First-principles data

Cu$_2$Al$_5$ (R$\bar{3}$m, #166) | PBEsol | DOS near E$_F$ (about ±0.2 eV) 0.339 states/eV per atom
delafossite PdCoO$_2$, +2% uniaxial strain along [0001] | PBEsol | DOS near E$_F$ (about ±0.2 eV) 0.197 states/eV per atom | ⟨v$_F$⟩ 4.460 10⁵ m/s | E$_{strained}$ − E$_{unstrained}$ 5.602 meV atom⁻¹ | uniaxial normal stress (compression negative) 9.119 GPa
Ga$_3$AlN$_2$Sb$_2$ (Pm, #6) | HSE06 | DOS near E$_F$ (about ±0.2 eV) 0.129 states/eV per atom
Au$_8$In (I4/mmm, #139), -1.5% uniaxial strain along [110] | r2SCAN (remark: doubtful) | DOS near E$_F$ (about ±0.2 eV) 0.306 states/eV per atom